DFT results

formula, space group, system, theory, remark, result
polar orthorhombic ZrO2, -, Zr-site Cu, HSE, -, "distance from the Cu atom to its nearest neighbour, O (charge -1) 1.94 Å; displacement of the Cu atom from the lattice site (charge -1) 0.32 Å; distance from the Cu atom to its nearest neighbour, O (charge -2) 1.98 Å; displacement of the Cu atom from the lattice site (charge -2) 0.27 Å; distance from the Cu atom to its nearest neighbour, O (charge -3) 1.93 Å; displacement of the Cu atom from the lattice site (charge -3) 0.92 Å"
AlNi3, Pm-3m, "O hopping between interstitial positions, at 1 bar O2, assuming a dilute solution and no compound formation", PBEsol + harmonic transition-state theory on rescaled r2SCAN geometries and vibrations, "not checked against measurements; run without spin, though r2SCAN would give the crystal moments", log10 of the permeability in atoms/(m s) (800 °C) 15.4
single O-for-Rh substitution in the uppermost atomic plane of Rh(110), -, O displaced from the lattice site after relaxation, r2SCAN+rVV10 on rescaled rev-vdW-DF2 geometries, the same calculation in rev-vdW-DF2 missed its lab check on pure metals, "substitution energy (O taken from gaseous H2O minus H2, Rh returned to solid Rh) 1.18 eV; segregation energy (from the like site 5.2 Å deep, negative if this site is favored) -2.32 eV"
"InGaZnO4 (amorphous, low density, 5.53 g/cm³)", -, "O atom (bonded to 2 In and 1 Zn; to 2 In, 1 Ga and 1 Zn without the defect; 1.74 Å from the defect) at interstitial H (charge -1; as a hydroxyl; nearest metals In at 2.5 Å, Ga at 2.6 Å, In at 2.8 Å, In at 2.8 Å and Zn at 2.9 Å)", r²SCAN, "such values missed their lab check; a learned potential made the glass; it may ionize in a larger cell; metals trap two of the electrons, and in HSE06 such forms are almost never as stable as charge +1", quadrupole coupling C_Q of ¹⁷O 3.33 MHz; field-gradient asymmetry η 0.85
a regular Si-O bond near the interface of amorphous La2O3 on amorphous SiO2, -, "2.7 Å into the amorphous SiO2 from interface 1, total charge 0, reaction: Si-O + a free H atom → Si• + H-O", r2SCAN + harmonic transition-state theory, "one path at one site in one model; an end point may not be fully relaxed; may include a change elsewhere in the stack; more than one step, with one saddle converged; only H's modes are counted, with one too many at the saddle; no tunnelling; not checked against measurements", "kinetic isotope effect on the reverse rate, hydrogen over deuterium (at 125 °C) 1.1; kinetic isotope effect on the reverse rate, hydrogen over deuterium (at 400 °C) 1.0"
gas-phase reaction HCl + SiH(OSiH3)3 → H2 + SiCl(OSiH3)3, -, second reactant: a molecular model of a hydride; surface modeled: silica, PW6B95-D3(BJ)//ωB97X-D3(BJ), not checked against measurements, "activation enthalpy at 298 K (from separated reactants, singlet path) 123.3 kJ/mol"
monoclinic HfO2, -, "oxygen divacancy (V_O–V_O), charge +1, spin 1/2, on the O site with 4 Hf at a mean 2.20 Å and the O site with 3 Hf at a mean 2.08 Å, about C1 symmetry, nucleus: Hf with 6 O at 2.03 to 2.22 Å, with the most spin", HSE, "hardly checked against measurements for such a metal; the orbital term is left out, and may be large; the isotropic part lacks core polarization", isotropic ¹⁷⁷Hf hyperfine coupling a 118 MHz; axial ¹⁷⁷Hf hyperfine coupling b (A∥ = a + 2b) 10.9 MHz
amorphous oxide with a metal composition of In:Ga:Zn = 5:1:3, -, "O atom (bonded to 2 In and 2 Zn at 1.97 to 2.22 Å), non-defective cell, melt-quench realization 1", r2SCAN with semicore states, such values missed their lab check; a learned potential made the glass, quadrupole coupling C_Q of ¹⁷O -2.32 MHz
H-decorated O vacancy near the interface of amorphous HfO2 on amorphous InGaZn4O7, -, at a depth of 0.1 Å in amorphous InGaZn4O7 from interface 2, r²SCAN, one site in one model; a lower structure may be missing; the passivant doesn't stay bonded at the defect; includes a wider rearrangement of the stack; its depth differs with its charge; not checked against measurements, passivation reaction energy (negative if exothermic) exchanging atoms with H2 molecules (Fermi level at mid-gap of amorphous InGaZn4O7) -1.64 eV
gas-phase reaction Zr(OtBu)4 + H2S → Zr(OtBu)3(SH) + tBuOH, -, -, r2SCAN-D4//PBE0-D3(BJ), not checked against measurements; the saddle lies below the separated products; the barrier from the reactants' complex may be much higher, "activation enthalpy at 298 K (one step, from separated reactants) -7.2 kJ/mol"
SiO2(101) surface (α-cristobalite) bearing 4.9 OH/nm² as single silanols, -, "reaction Ta-O-H* + HfCl4 → Ta-O-HfCl3* + HCl (next cycle's ligand exchange; following O-H* + TaCl5 → O-TaCl4* + HCl and then O-TaCl4* + H2O → O-TaCl3(OH)* + HCl and then O-TaCl3(OH)* + H2O → O-TaCl2(OH)2* + HCl and then O-TaCl2(OH)2* + H2O → O-TaCl(OH)3* + HCl and then O-TaCl(OH)3* + H2O → O-Ta(OH)4* + HCl; the grafted Ta is bonded to one O and one OH of the surface), surface cell area 1.63 nm²", r2SCAN+rVV10, this method missed its lab check on barriers; a higher saddle may lie on the way, "activation barrier (from the adsorbed state) 1.07 eV; transition-state energy (relative to the separated reactants) -1.06 eV; reverse barrier (from the adsorbed products) 0.18 eV; overall barrier (largest rise from any state to a later one, desorption included) 1.22 eV"
Ga2PdLu, Cmcm, r2SCAN-optimized geometry with lattice parameters a < c < b, LAK, -, ballistic conductance per area (across the (111) plane) 0.516 ×10¹⁵ S/m²
subsurface B migration toward the (110) surface of Ta, -, "boron at 1.6 atoms per nm², moving from its lowest energy minimum at depths of 2.15 to 4.3 Å to its lowest at depths up to 2.15 Å", rev-vdW-DF2, not checked against measurements, overall barrier (without zero-point energy) 1.36 eV; zero-point correction to the barrier -0.04 eV; rate prefactor (300 °C) 9e+12 s⁻¹
amorphous oxide with a metal composition of In:Ga:Zn = 1:3:6, -, "In atom (bonded to 6 O; 3.57 Å from the defect) at interstitial H (charge -1; as H on metal; nearest metals Ga at 1.6 Å, Zn at 2.0 Å, Zn at 2.1 Å, Zn at 3.2 Å and Zn at 3.3 Å)", r²SCAN, "such values missed their lab check, which had only other elements; a learned potential made the glass; usually not the lowest form at this charge", quadrupole coupling C_Q of ¹¹⁵In 324 MHz; field-gradient asymmetry η 0.08
the gas-phase dissociative electron attachment e⁻ + GaH2F → GaHF⁻ + H, -, -, ωB97M-V//ωB97X-D3(BJ), not checked against measurements, thermochemical threshold energy at 0 K 1.58 eV
gas-phase reaction In(iPr-fmd)3 + NH3 → In(NH2)(iPr-fmd)2 + HiPr-fmd, -, "iPr-fmd: N,N'-diisopropylformamidinato", transition-state theory on r2SCAN-D4//PBE0-D3(BJ), not checked against measurements; the saddle lies below the separated products; the barrier from the reactants' complex may be much higher, log10 of the rate per molecule in s⁻¹ under 100 Pa of the co-reactant (200 °C) 2.8; log10 of the rate per molecule in s⁻¹ under 100 Pa of the co-reactant (300 °C) 3.9; log10 of the rate per molecule in s⁻¹ under 100 Pa of the co-reactant (400 °C) 3.9
hydrogen in-diffusion at Cu(111), -, "H coverage 2.0 × 10¹⁴ cm⁻², on-surface → subsurface (to 2.15 Å depth), lowest-energy site for each, w/o tunneling", rev-vdW-DF2 + harmonic transition-state theory, -, log10 of the rate constant in s⁻¹ (200 °C) 5.0; log10 of the rate constant in s⁻¹ (300 °C) 6.4; log10 of the rate constant in s⁻¹ (400 °C) 7.4
reaction TiO(OH)(g) + e⁻ → Ti(OH)⁻(g) + O(g), -, -, B2GP-PLYP-D3(BJ)//ωB97X-D3(BJ), not checked against measurements, thermochemical threshold energy at 0 K 6.32 eV
Si, -, "B–C complex (B_Si–C_i), lowest-energy configuration for each charge state", HSE, -, "change in formation energy at a hydrostatic volume change of -1.5% (charge +1, Fermi level at the valence band top) -36 meV; change in formation energy at a hydrostatic volume change of +1.5% (charge +1, Fermi level at the valence band top) 34 meV; change in formation energy at -1% strain under uniaxial stress along [110] in the most favourable orientation (charge +1, Fermi level at the valence band top) 1 meV; change in formation energy at +1% strain under uniaxial stress along [110] in the most favourable orientation (charge +1, Fermi level at the valence band top) -9 meV"
amorphous indium gallium oxide (In:Ga = 1:1 in atomic ratio) with interstitial oxygen, -, "charge -1, with O bonded to Ga at 2.05 Å, In at 2.29 Å, Ga at 2.31 Å", r²SCAN, a learned potential made the glass, Bader charge of that O -0.84 e
periodic (110) heterostructure of alternating SrTiO3 and BaTiO3 perovskite layers, -, "2 and 2 cation planes in turn, stress-free, space group Pc, pseudocubic axes a ≤ b", LDA, the same calculation in PBEsol on the r2SCAN+rVV10 structure missed its lab check, optical permittivity along a 6.32; optical permittivity along b 6.32; optical permittivity along c 6.39
TiN(100) (clean surface), -, "surface Ti atom (bonded to 5 N, and to C of the adsorbate; level with the adsorbate-free surface's top heavy atom; one of 2 alike) beside intact adsorbed thiophene, surface concentration Γ = 0.86 nm⁻²", r2SCAN+rVV10, -, shortest bond length Ti-N 2.12 Å; longest bond length Ti-N 2.18 Å; bond length Ti-C (to the adsorbate) 2.27 Å
"(Al,Ge):Hf0.5Zr0.5O2, tetragonal P42/nmc, 12.5% Al plus 6.25% Ge cation-site substitution with compensating vacancies on 3.12% of O sites", -, "zero pressure, one Hf13Zr13Al4Ge2O62 SQS", r2SCAN+rVV10, "the tetragonal cell is distorted, and is tetragonal only on average", mean Bader charge of Al 2.59 e; mean Bader charge of Hf 2.73 e; mean Bader charge of Zr 2.69 e; mean Bader charge of Ge 2.51 e; mean Bader charge of O -1.38 e
"SiH3 adsorbed on Ru(0001), with a full layer of H in fcc hollows", -, "coverage 0.99 per nm², intact", RPBE, not checked against measurements; a bond of the surface opens, adsorption energy (negative if bound) -1.29 eV
*Al(C2H5)F → *AlF + *C2H5 on the Al-terminated (110) facet of Al3Ti, -, -, optB88-vdW//rev-vdW-DF2, the same calculation in rev-vdW-DF2 missed its lab check; the top lies below the separated reactants or products, activation barrier from the adsorbed reactant 0.51 eV
the reaction SiBr2Cl* → SiBr2* + Cl* on Si/Ti-terminated C54-TiSi2(131) (axes a < b < c), -, -, harmonic transition-state theory on RPBE//rev-vdW-DF2, a reactant or product has no intact minimum; further bonds break past the saddle, log10 of the forward rate constant in s⁻¹ (200 °C) 11.7; log10 of the forward rate constant in s⁻¹ (300 °C) 11.9; log10 of the forward rate constant in s⁻¹ (400 °C) 12.0
Ge(111):H (1 H per top Ge), -, "etch step (*Ge)3GeH + HF(g) → (*Ge)2GeHF + *GeH (HF breaking the Ge-Ge back bond), 1.25 nm² supercell", HSE06-D3(BJ)//r2SCAN+rVV10, not checked against measurements, adsorption energy before reaction (negative if bound) -0.15 eV; reaction energy (from the separated reactants to the product) 0.75 eV
formation of [FeF6]³⁻ and H2O from [FeF5(H2O)]²⁻ and F⁻ in aqueous solution, -, -, ωB97M-V/SMD//B3LYP-D4 with 12 explicit outer waters, this method missed its lab check; the method's mean absolute error on like measurements is 1.8 log units, log10 of the binding constant at 25 °C -1.7; standard Gibbs energy of reaction at 25 °C 9.7 kJ/mol
ZrAl3, Pm-3m, complex of one Zr atom on an Al site and one Al vacancy, GGA-PBEsol, the same calculation in r2SCAN missed its lab check on diffusion in compounds, "migration barrier 0.93 eV; activation energy of diffusion, formation plus migration (stoichiometric crystal at 300 °C) 2.55 eV"
amorphous Al2O3 with 7.2 OH per nm², -, "F atom (bonded to Al of the surface) of reacted XeF2 (split into Xe (with no bond to the surface) and 2 × F (on Al)), coverage 0.90 per nm²", r2SCAN ΔSCF on r2SCAN+rVV10 geometries, "its lab check passed, but had no case like this; one small patch, and a learned potential made the glass; the surface is metastable, as it has a lower form; other products may be lower", "core-level F 1s binding energy (from the vacuum level of the adsorbate-free surface, calibrated to one measured line) 689.85 eV"
AlN(10-10) at zero adsorbate coverage, -, "etch step *NH2 + *NH → *N + NH3(g) (NH3 forming from NH2 and a neighbouring NH; once the site has reacted with 3 HCl), surface unit cell of 0.93 nm²", r2SCAN+rVV10, -, Bader charge of the reacting H atom at the transition state 0.42 e
"near-interfacial V_O in an amorphous Al2O3/InGaZnO4 bilayer, both layers amorphous", -, "0.2 Å into the amorphous InGaZnO4 from interface 1, total charge +1, reaction: H in the O vacancy → the vacancy + H on a nearby anion", r2SCAN + harmonic transition-state theory, one path at one site in one model; the products have a lower arrangement; only H's modes are counted; no tunnelling; not checked against measurements, "kinetic isotope effect on the reverse rate, hydrogen over deuterium (at 125 °C) 5.0; kinetic isotope effect on the reverse rate, hydrogen over deuterium (at 400 °C) 2.7"